DFT results

We ran HSE06 on W3NP [I4/mcm] (remark: doubtful: it includes the strain energy of another functional's geometry) and found that its formation energy is 0.04 eV per atom.

We ran rev-vdW-DF2 on dimorphite (As4S3) [Pnma] (-0.5% biaxial strain in the (001) plane) and found that its hole mass (harmonic mean over directions) is 1.359 m_e, its energy relative to the unstrained cell is 0.091 meV/atom and its mean in-plane stress, positive in tension is -0.087 GPa.